Co2ZrTiO6 (R3, rhombohedral)
functional: PBE
net magnetic moment μ: 0.6 μ_B/atom